{"compound": "TaNb2C2", "space_group": "R-3m", "method": "r²SCAN", "unscreened plasma energy of free electrons [eV]": 5.07, "least unscreened plasma energy over polarisations [eV]": 4.57, "lowest plasmon [eV]": 11.57, "plasmonic quality −ε1/ε2 at 633 nm": 0.01, "sunlight absorbed by an opaque piece [%]": 41, "daylight through a 10 nm film [%]": 23}
{"compound": "PtTi3Se6", "space_group": "R-3", "method": "r²SCAN", "unscreened plasma energy of free electrons [eV]": 2.08, "least unscreened plasma energy over polarisations [eV]": 1.99, "lowest plasmon [eV]": 20.14, "sunlight absorbed by an opaque piece [%]": 54, "daylight through a 10 nm film [%]": 40, "width of hyperbolic range [eV]": 0.00}
{"compound": "Sc2MgP2", "space_group": "P4/mbm", "method": "r²SCAN", "unscreened plasma energy of free electrons [eV]": 1.84, "least unscreened plasma energy over polarisations [eV]": 1.66, "lowest plasmon [eV]": 17.03, "sunlight absorbed by an opaque piece [%]": 53, "daylight through a 10 nm film [%]": 28, "width of hyperbolic range [eV]": 0.00}
{"compound": "Ca5Ge4", "space_group": "C2/m", "method": "r²SCAN", "unscreened plasma energy of free electrons [eV]": 1.79, "least unscreened plasma energy over polarisations [eV]": 1.02, "lowest plasmon [eV]": 13.28, "sunlight absorbed by an opaque piece [%]": 58, "daylight through a 10 nm film [%]": 24, "width of hyperbolic range [eV]": 0.05}
{"compound": "RuAl12", "space_group": "Im-3", "method": "r²SCAN", "unscreened plasma energy of free electrons [eV]": 5.34, "lowest plasmon [eV]": 17.02, "plasmonic quality −ε1/ε2 at 633 nm": 0.33, "sunlight absorbed by an opaque piece [%]": 29, "daylight through a 10 nm film [%]": 8, "mean interband ε2 from 800 to 2500 nm": 60}
{"compound": "Ni3RuAl4", "space_group": "P4/mmm", "method": "r²SCAN", "unscreened plasma energy of free electrons [eV]": 5.41, "least unscreened plasma energy over polarisations [eV]": 3.72, "lowest plasmon [eV]": 20.19, "sunlight absorbed by an opaque piece [%]": 41, "daylight through a 10 nm film [%]": 31, "width of hyperbolic range [eV]": 0.00}
{"compound": "Rh2CoGa", "space_group": "P4/mmm", "method": "r²SCAN", "unscreened plasma energy of free electrons [eV]": 4.45, "least unscreened plasma energy over polarisations [eV]": 4.33, "lowest plasmon [eV]": 19.32, "plasmonic quality −ε1/ε2 at 633 nm": 0.03, "sunlight absorbed by an opaque piece [%]": 42, "daylight through a 10 nm film [%]": 22}
{"compound": "Nb2GeC MAX phase", "space_group": "P63/mmc", "method": "r²SCAN", "unscreened plasma energy of free electrons [eV]": 4.58, "least unscreened plasma energy over polarisations [eV]": 4.37, "lowest plasmon [eV]": 18.88, "sunlight absorbed by an opaque piece [%]": 43, "daylight through a 10 nm film [%]": 23, "width of hyperbolic range [eV]": 0.00}